DFT results

Compound & Case & Functional & Remark & Result \\
\hline
clean (110) surface of tungsten & reaction Hf(NO3)4 → HfN4O12* (with its ring open) at a full inhibitor layer of acetylacetone (enol) (bound by Hacac → C5H7O2* + ½ H2; 2.7 per nm²), less one molecule per cell,, cell footprint 1.48 nm², gas pressure set to 10 Pa & transition-state theory on r2SCAN+rVV10 & not checked against measurements; an upper limit; its electronic state is in doubt; other bonds change too; with estimated vibrations & common logarithm of the net per-site reaction rate in s⁻¹ at 150 °C, competition from other reactions ignored 4.1; common logarithm of the net per-site reaction rate in s⁻¹ at 250 °C, competition from other reactions ignored 4.0; common logarithm of the net per-site reaction rate in s⁻¹ at 350 °C, competition from other reactions ignored 4.0 \\
α-cristobalite SiO₂(101) surface with a single-silanol density of 4.9 nm⁻² & reaction O-H* + W(NtBu)2(NMe2)2 → O-W(NtBu)2(NMe2)* + HNMe2 (first ligand exchange), 1.63 nm² slab cell & HSE06-D3(BJ)//r2SCAN+rVV10 & not checked against measurements & adsorption energy of the reactant before it reacts (negative values mean binding) -1.24 eV; E(separated products) − E(separated reactants) -1.27 eV; E_rxn at the most stable site found (separated products vs. separated reactants) -1.48 eV; ΔE_rxn from the separated reactants to the adsorbed products, prior to desorption -1.72 eV; desorption energy of the gas-phase product 0.45 eV \\
bare (100) face of MgO & O atom (bonded to O and 2 Mg of the surface) of adsorbed atomic O, areal coverage of 0.71 per square nanometer & r2SCAN on r2SCAN+rVV10 geometries & less sure, as electrons probably drifted into a level that the hole pulls down & O Bader charge (core-hole state, incl. hole charge) -0.41 e; adsorbate Bader electron gain in the core-hole state (overstates charge transfer) 0.65 \\
reaction Rh(CH2CHCHCH2)(Cp)* → Rh(Cp)* + CH2CHCHCH2* on Rh(211) & - & r2SCAN+rVV10//rev-vdW-DF2 & this method puts whole depositions too far uphill; the slab's lower magnetic state isn't used & surface reaction energy ΔE, each adsorbate in its own cell -1.50 eV \\